Task: estimate the r²SCAN result for a (0 0 1)-oriented surface of tetragonal MnNi₂ [#141] (5.4 Å film).
Answer: average DOS within approximately ±0.2 eV of the Fermi level 0.877 states/eV per atom and maximum local spin moment 3.926 μB

Q: What does SCAN+rVV10 give for a neutral B interstitial in AuNiSb [F-43m] (24-atom cell)?
A: The average DOS within approximately ±0.4 eV of the Fermi level is 0.464 states/eV per atom.

Task: estimate the r²SCAN result for Al substituting for Ge in ZnInGeN3 [P21] (1 in 6).
Answer: length of lattice vector a 5.707 Å, b-axis lattice constant 5.320 Å, unit-cell edge length c 5.731 Å, average bond length at the dopant site (4 nearest neighbors) 1.884 Å and volumetric strain based on volume per atom -0.257 %

Task: estimate the PET-OMat-S (machine-learned potential) result for tetragonal NiAuIn₄ [#123].
Answer: V/N 22.3 Å^3/atom

Task: estimate the TPSS result for tetragonal WSO₂ [#123] (remark: doubtful: it includes the strain energy of another functional's geometry).
Answer: E_mix (ref. WO₃ and WS₃, both Pm3̄m) 18.23 meV per atom

Q: What does GGA-PBEsol give for a (100) film of Rh3Sn4 (about 12 Å thick, with Cu for the outermost Rh)?
A: The work function Φ is 4.36 eV.

Q: What does HSE give for a (0 0 1)-oriented surface of monoclinic Ni₂PtF₈ [#12] (12.5 Å film) (remark: not the ground state)?
A: The magnetic moment is 0.36 Bohr magnetons per atom.

Q: What does GGA-PBEsol give for a neutral V_Na center in cubic Rb₂NaAlH₆ [#225] (40-atom cell, from the pure elements)?
A: The energy of formation is 2.45 eV.

Task: estimate the r2SCAN+D3(BJ) result for Cl substituting for S (next to 2 In and 1 Sc) in ScInS3 [Cc] (1 in 18).
Answer: substitution energy 0.49 eV

Q: What does r²SCAN give for a (112̄0)-oriented surface of hexagonal NiCo₂Ge₂ [#187] (5.8 Å film) (remark: not the ground state)?
A: The magnetic moment is 0.58 Bohr magnetons per atom.

Task: estimate the PET-OMAD-S (machine-learned potential) result for a (0 0 1)-oriented surface of orthorhombic V₃SiC [#62] (5.6 Å film).
Answer: surface energy σ 2.73 J m⁻²

Q: What does PET-MAD-S 1.6 (machine-learned potential) give for orthorhombic ordered Cs₀.₅Rb₀.₅Mg₂Hg₂As₃ [#69]?
A: The heat of formation is -0.46 eV/atom.

Task: estimate the optB88-vdW result for a (0 0 1)-oriented surface of monoclinic nickel metasilicate [#15] (9.7 Å film) (remark: doubtful: the cells may differ in a second way, such as a distortion that only some of them made, so their differences needn't come from the stated change).
Answer: ionization energy 6.24 eV

Q: What does PBEsol+DMFT give for monoclinic MoTlOCl₄ [#5]?
A: The highest long-lived on-site d-electron moment in the paramagnetic (PM) phase is 0.897 μB and the instantaneous d-shell moment (maximum over sites) is 1.716 μB.

Q: What does HSE give for Na substituting for Ca in CaGa2O4 [Fd-3m] (1 in 4)?
A: The calculated largest gap near E_F is 3.580 eV, the calculated occupied-unoccupied gap is 0.000 eV, the net μ_spin per cell is 1 μB and the maximum local spin moment is 0.246 μB.

Q: What does BLYP give for the (001) surface of Ti4In2C [I41/amd] (6.4 Å film)?
A: The average DOS within approximately ±0.2 eV of the Fermi level is 1.056 states/eV per atom.

Q: What does r²SCAN give for triclinic Cu₂ZnSiS₂Se₂ [#1]?
A: The length of lattice vector a is 5.362 Å, the b-axis lattice constant is 5.372 Å, the unit-cell edge length c is 6.574 Å, the density is 4.730 g/cc, the mean nearest-neighbour (NN) spacing is 2.247 Å and the Zn–neighbour distance averaged over the 4 closest atoms is 2.418 Å.

Task: estimate the DFT-LDA result for a (112̄0)-oriented surface of rhombohedral Ge₂Te₃ [#166] (4.1 Å film).
Answer: average DOS within approximately ±0.2 eV of the Fermi level 0.594 states/eV per atom

Task: estimate the r2SCAN+rVV10 result for Li substituting for Ge (site 1 of 2) in Ge3N4 [P31c] (1 in 12).
Answer: net μ_spin per cell 3 μB and maximum local spin moment 0.635 μB

Q: What does HSE give for a (0 1 0)-oriented surface of monoclinic Ga₂AlP₃ [#9] (5.8 Å film)?
A: The surface energy σ is 1.00 J m⁻².

Task: estimate the GGA-PBEsol result for tetragonal Pt₄Ni₅PdCu₂ [#107].
Answer: density 14.41 g/cc, mean nearest-neighbour (NN) spacing 2.543 Å, length of lattice vector a 3.773 Å, unit-cell edge length c 21.16 Å, Pd–neighbour distance averaged over the 12 closest atoms 2.641 Å and Ni–neighbour distance averaged over the 12 closest atoms 2.606 Å

Q: What does r²SCAN give for a (112̄0)-oriented surface of trigonal Hf₂ZrC₂N [#164] (8.1 Å film)?
A: The average DOS within approximately ±0.2 eV of the Fermi level is 0.224 states/eV per atom.

Q: What does HSE give for a (0 1 0)-oriented surface of monoclinic lanthanum niobate [#13] (11.3 Å film)?
A: The ionization energy is 7.80 eV.

Q: What does DFT-LDA give for the (100) surface of Ta8Pd [I4/mmm] (4.8 Å film) (remark: doubtful: it includes the strain energy of another functional's geometry)?
A: The surface energy σ is 3.50 J m⁻².

Q: What does r²SCAN give for a neutral Hᵢ center in monoclinic ScSeS [#12] (36-atom cell)?
A: The greatest distance moved by any host atom is 0.231 Å.

Q: What does DFT-LDA give for a (010) film of TiRu3Al2 (about 13 Å thick ({110} on the underlying cubic axes))?
A: The average DOS within approximately ±0.2 eV of the Fermi level is 0.799 states/eV per atom.

Task: estimate the PET-OMat-S (machine-learned potential) result for orthorhombic CoNi₃Cu₄ [#42].
Answer: V/N 11.3 Å^3/atom

Task: estimate the HSE result for a W_Ta center in tetragonal Ta₂VRh [#131] (1 in 16).
Answer: substitution energy 0.56 eV

Task: estimate the r2SCAN+D3(BJ) result for monoclinic HgMnF₆ [#12].
Answer: length of lattice vector a 5.516 Å, b-axis lattice constant 7.655 Å, unit-cell edge length c 4.769 Å, density 6.212 g/cc, mean nearest-neighbour (NN) spacing 1.867 Å and Mn–neighbour distance averaged over the 6 closest atoms 1.812 Å

Task: estimate the rVV10 result for HfZrS4 [C2/c].
Answer: V/N 22.9 Å^3/atom

Q: What does N12-SX give for a Cu_In center in cubic spinel cadmium indate (1 in 8)?
A: The calculated largest gap near E_F is 2.257 eV, the calculated occupied-unoccupied gap is 2.257 eV, the net μ_spin per cell is 2 μB and the maximum local spin moment is 1.033 μB.

Task: estimate the PBE0 result for a neutral V_Ga center (site 2 of 3) in monoclinic ordered In₀.₂Ga₀.₆Al₀.₂Sb [#8] (30-atom cell) (remark: doubtful).
Answer: net μ_spin per cell 0.012 μB and maximum local spin moment 0.003 μB